Ba<sub>2</sub>ZnO<sub>3</sub> (001)/SnSe (100) [Pnma] by r²SCAN+rVV10 with HSE06 band edges => valence offset (film less substrate) -2.17 eV, conduction offset (film less substrate) 1.31 eV
Fm-3m BaF2(111) on Fm-3m ZrO2(111) by r²SCAN+rVV10 with HSE06 band edges => valence offset (film less substrate) -2.52 eV, conduction offset (film less substrate) 1.32 eV
GeSn (12.5% Sn)/Si<sub>0.875</sub>Ge<sub>0.03125</sub>Sn<sub>0.09375</sub> interface on Ge<sub>0.9</sub>Sn<sub>0.1</sub>(110) by HSE06 + SOC => electron barrier from the first layer into the second -0.127 eV, hole barrier from the first layer into the second 0.482 eV, theoretical first layer's gap 0.295 eV, theoretical second layer's gap 0.651 eV
TaSi<sub>2</sub> (10-11) deposited on GaF<sub>3</sub> (01-12), lattice match 2 by r²SCAN+rVV10 => shortest distance across 1.82 Å, interface dipole -1.52 eV
Fm-3m Co2FeSi(111) on P63mc CdBr2(0001) [4H polytype] by r²SCAN+rVV10 => shortest distance across 2.53 Å, interface dipole 0.101 eV
Fm-3m ScN(100) on Pnma CaSc2O4(001) by r²SCAN+rVV10 with HSE06 band edges => valence offset (film less substrate) 1.64 eV, conduction offset (film less substrate) -2.63 eV
ErPt6Ga in P4/mmm by r2SCAN => density 18.38 g/cm³, energy above competing phases 15 meV/atom, states at Fermi level 0.68 per eV per atom
Au (110) deposited on AlGaAs<sub>2</sub> (100) [zincblende (110)] by r²SCAN+rVV10 (remark: this method failed a lab check: work of separation) => work of separation 1.48 J/m²
Pd on amorphous ZrO2 by r2SCAN (remark: a learned potential made the glass) => work function of the parted electrode 4.93 eV, unrelaxed work of separation 1.20 J/m²
Mo on In<sub>2</sub>AsP (001) by r²SCAN with HSE06 band edges (remark: this method failed a lab check: a barrier's change between two contacts on one III–V crystal; this method failed a lab check: a barrier's change between two nitrides or other such compounds on Si or Ge) => electron barrier -0.0500 eV, hole barrier 0.801 eV
Au on InAs(001) by r²SCAN with HSE06 band edges (remark: this method failed a lab check: a barrier's change between two contacts on one III–V crystal; this method failed a lab check: a barrier's change between two nitrides or other such compounds on Si or Ge) => electron barrier -0.329 eV, hole barrier 0.579 eV [lab value: Au on InAs: Schottky barrier for holes = 0.47 eV (interface Fermi level relative to valence-band maximum)]
FeRh (110) deposited on cubic CuI (110) by r²SCAN+rVV10 (remark: this method failed a lab check: work of separation) => work of separation 1.22 J/m²